Calculated properties

When Zn$_{5}$SeTe$_{4}$ (space group I$\bar{4}$m2) is calculated with WC (remark: doubtful: it includes the strain energy of another functional's geometry), the formation energy from the elements is -0.43 eV/atom.
When BaAg$_{2}$GeSSe$_{3}$ (space group P1) is calculated with LAK (remark: doubtful: it includes the strain energy of another functional's geometry), the formation energy from the elements is -0.89 eV/atom.
We ran r²SCAN+rVV10 on TiMnCoSn (space group F-43m) and found that its formation energy from the elements is -0.20 eV/atom.
We ran MS1 on NaScTe$_{2}$ (space group R$\bar{3}$m) and found that its formation energy from the elements is -1.29 eV/atom.